{"formula": "As₂O₃", "sg": "#43", "case": "gap: HSE06, wavelength: 589, thickness: 500", "xc": "r2SCAN+rVV10 with independent particles and HSE06's gap, at 589 nm", "refractive index at 589 nm, if that lies below the direct gap": 1.87, "birefringence at 589 nm, if that lies below the direct gap": 0.113}
{"formula": "EuLaO₂Se", "sg": "#63", "xc": "GGA-PBE", "net moment [μB/atom]": 1.20}
{"formula": "NaN3", "sg": "R-3m", "xc": "HSE06, on r2SCAN's cells", "HSE06 gap's slope with pressure [meV per GPa]": -44.0, "slope of the HSE06 band gap with the logarithm of the volume [eV]": 1.13}
{"formula": "CrMnS₂", "sg": "#160", "xc": "r²SCAN", "remark": "the magnetic order is undecided", "largest atomic moment [μB]": 4.08, "magnetisation [T]": 0.21, "size of the spin polarisation at Fermi level [%]": 100}
{"formula": "Cs2HgTiF6", "sg": "Fm-3m", "xc": "r2SCAN+U", "energy of formation [eV/atom]": -3.09}
{"formula": "Mg2NiIrO6", "sg": "R3", "xc": "r²SCAN", "net moment [μB/atom]": 0.10}
{"formula": "Os₃ReSm₂", "sg": "#194", "xc": "GGA-PBE", "bulk modulus [GPa]": 200}
{"formula": "D022-Ga₃Ti", "xc": "GGA-PBE", "density [g/cm³]": 6.70, "energy above competing phases [meV/atom]": -41, "cohesive energy [eV/atom]": 3.66, "states at Fermi level [per eV per atom]": 0.37}
{"formula": "Heusler Ru2TiSn", "sg": "Fm-3m", "xc": "r2SCANh", "calculated band gap [eV]": 0.63}
{"formula": "CrFe₄LiO₈", "sg": "#12", "xc": "PBE+U", "density [g/cm³]": 4.60}
{"formula": "PdBaSi", "sg": "#198", "xc": "GGA-PBE", "density [g/cm³]": 5.93, "energy above competing phases [meV/atom]": -108, "cohesive energy [eV/atom]": 4.13, "states at Fermi level [per eV per atom]": 0.24}
{"formula": "Ga₂Nb₃Ti₄", "sg": "#139", "xc": "r²SCAN", "volume [Å³/atom]": 16.8}